{"compound": "Tl3Mn2CrS6 (thallium manganese chromium sulfide)", "space_group": "C2/m", "method": "DFT-r2SCAN", "Cr–S nearest-neighbor distance [Å]": 2.44, "Mn–S nearest-neighbor distance [Å]": 2.46, "Tl–S nearest-neighbor distance [Å]": 3.15}
{"compound": "RbO2", "space_group": "Immm", "method": "DFT-r2SCAN", "calculated density [g/cm^3]": 3.31, "measured": "RbO2 (I4/mmm): density 3.05 g/cm³"}
{"compound": "Sr2CuZnO2Se2", "space_group": "P3m1", "method": "DFT-r2SCAN", "atomic volume [Å³ per atom]": 20}
{"compound": "AgPuS2 (silver plutonium sulfide)", "space_group": "P21/m", "method": "DFT-r2SCAN", "atomic volume [Å³ per atom]": 25}
{"compound": "Co3OF5", "space_group": "P-1", "method": "r2SCAN+U", "valence band effective density of states Nv at 300 K [cm^-3]": 6.6e+20, "valence-band separation Ev1 − Ev2 within the VBM spin channel [eV]": 0.08, "magnitude of the VBM offset between spin channels [eV]": 0.11}
{"compound": "intermetallic SrCa4Sn15", "space_group": "P4/mmm", "method": "DFT-r2SCAN", "reflectance at a wavelength of 450 nm [%]": 81, "reflectance at a wavelength of 550 nm [%]": 85, "reflectance at a wavelength of 633 nm [%]": 84, "reflectance at a wavelength of 650 nm [%]": 83}
{"compound": "intermetallic YCuIn", "space_group": "P-62m", "method": "DFT-r2SCAN", "avg. Im ε_inter for λ from 800 to 2500 nm": 33}
{"compound": "intermetallic CaLaIn2", "space_group": "P4/mmm", "method": "DFT-r2SCAN", "reflectance at a wavelength of 450 nm [%]": 62, "reflectance at a wavelength of 550 nm [%]": 61, "reflectance at a wavelength of 633 nm [%]": 63, "reflectance at a wavelength of 650 nm [%]": 63}
{"compound": "intermetallic Ti5AlPb2", "space_group": "I4/mcm", "method": "DFT-r2SCAN", "aluminum electric field gradient (Vzz) [×10²¹ V/m²]": 0.70, "η of the EFG at Al": 0.00, "unsigned quadrupole coupling constant (QCC) of Al [MHz]": 2.48, "highest zero-field quadrupole resonance frequency of the Al nuclei [MHz]": 0.745, "lead electric field gradient (Vzz) [×10²¹ V/m²]": 20.7, "η of the EFG at Pb": 0.79}
{"compound": "Am3CmZr4O14", "space_group": "R-3m", "method": "DFT-r2SCAN", "width of the fully spin-polarized energy window below the VBM [eV]": 1.36, "E_CBM(opposite spin) − E_CBM [eV]": 1.01}
{"compound": "Li2Zr(PO4)2", "space_group": "P-3", "method": "DFT-r2SCAN", "energy offset between the first and second valence bands [eV]": 0.00}
{"compound": "Ca4BiNSe", "space_group": "Cmcm", "method": "r2SCAN+rVV10", "Se 4p electron count per atom (filled states)": 5.4, "mean energy of the filled selenium 4p states measured from the valence band edge [eV]": -3.19}
{"compound": "V6CP2", "space_group": "C2/m", "method": "DFT-r2SCAN", "C44 [GPa]": 142, "C55 [GPa]": 135, "C66 [GPa]": 158, "C15 [GPa]": -4.2, "C25 [GPa]": 12.8, "C35 [GPa]": -6.4}
{"compound": "Sr2YCoO6 (strontium yttrium cobalt oxide)", "space_group": "I4/mmm", "method": "r2SCAN+U", "in-plane (ab) electron effective mass [m₀]": 17}
{"compound": "PuFeC2", "space_group": "P4/nmm", "method": "DFT-r2SCAN", "E_f [eV/atom]": -0.1}
{"compound": "Li3US4 (lithium uranium sulfide)", "space_group": "I4/mmm", "method": "DFT-r2SCAN", "E_f [eV/atom]": -1.6}
{"compound": "intermetallic Hf2NiSn", "space_group": "P21/m", "method": "DFT-r2SCAN", "mean Hf Bader volume [Å³]": 15.7, "mean Ni Bader volume [Å³]": 19.5, "mean Sn Bader volume [Å³]": 26.8}
{"compound": "intermetallic Mg4AgAu2", "space_group": "R-3m", "method": "DFT-r2SCAN", "remark": "metallic, and in good metals electrons carry most of the heat", "B/G": 2.07, "longitudinal sound velocity vL [km/s]": 3.99, "transverse sound velocity [km/s]": 2.16, "Debye sound velocity vD [km/s]": 2.41, "ΘD [K]": 268, "amorphous limit of the lattice thermal conductivity [W m-1 K-1]": 0.64}
{"compound": "BaPd2Bi2", "space_group": "I4/mmm", "method": "r2SCAN+rVV10", "Ba 5p electron count per atom (filled states)": 6.0, "barium 5p band centre (filled states only, Fermi level at zero) [eV]": -13.82, "Pd 4d electron count per atom (filled states)": 9.4, "palladium 4d band centre (filled states only, Fermi level at zero) [eV]": -2.91, "Bi 6s electron count per atom (filled states)": 1.8, "bismuth 6s band centre (filled states only, Fermi level at zero) [eV]": -11.28}
{"compound": "Cs5Rb3Br8 (cesium rubidium bromide)", "space_group": "R-3m", "method": "r2SCAN+rVV10", "ΔE_hull [meV/atom]": 32, "E_coh [eV/atom]": 3.14, "calculated density [g/cm^3]": 3.64}
{"compound": "Y5Si2Sb", "space_group": "I4/mcm", "method": "DFT-r2SCAN", "Y 4d electron count per atom (filled states)": 2.1, "yttrium 4d band centre (filled states only, Fermi level at zero) [eV]": -1.85, "Si 3p electron count per atom (filled states)": 3.1, "silicon 3p band centre (filled states only, Fermi level at zero) [eV]": -2.24, "Sb 5s electron count per atom (filled states)": 1.5, "antimony 5s band centre (filled states only, Fermi level at zero) [eV]": -9.92}
{"compound": "FeNiRuAl", "space_group": "F-43m", "method": "r2SCAN + SOC", "iron orbital moment m_orb for S ∥ a [μB]": 0.047, "nickel orbital moment m_orb for S ∥ a [μB]": 0.034, "ruthenium orbital moment m_orb for S ∥ a [μB]": 0.010}
{"compound": "Gd3VO7 (gadolinium vanadium oxide)", "space_group": "C2221", "method": "DFT-r2SCAN", "average QTAIM charge of Gd [e]": 2.15, "average QTAIM charge of V [e]": 2.39, "average QTAIM charge of O [e]": -1.26}
{"compound": "Y2SiO5", "space_group": "Pnma", "method": "DFT-r2SCAN", "average QTAIM charge of Y [e]": 2.26, "average QTAIM charge of Si [e]": 3.30, "average QTAIM charge of O [e]": -1.57}